monoclinic HfO2 [P21/c], interstitial Ni, net spin 0 μB at charge +2 and 1 μB at charge +1
functional: r2SCAN meta-GGA
remark: the host also self-traps holes; such energies were too low in their lab check
vertical PL energy, valence band hole captured by the defect at q = +1: 0.90 eV
vertical absorption energy for exciting a valence band electron to the defect at charge +2: 3.27 eV